| crystal | space group | system | functional | remark | result |
|---|---|---|---|---|---|
| Ge5Si3 | P3m1 | under uniaxial strain of -2.4% in the [11-20] direction, other dimensions fixed | GGA-PBEsol | without LO-TO splitting | highest-frequency Γ mode without LO–TO splitting 483 cm^-1 |
| In4PAs2Sb | Amm2 | under uniaxial strain of -0.8% in the [010] direction | GFN1-xTB (tight binding) | - | V/N 28.7 Å^3/atom |
| SnZrPb2Se6 | Cm | - | r²SCAN | - | conduction-band effective mass 0.61 m_0 |
| NbAlO4 | Cmmm | +1% equibiaxial strain in (001) | GGA-PBE | - | conduction-band effective mass 0.84 m_0 |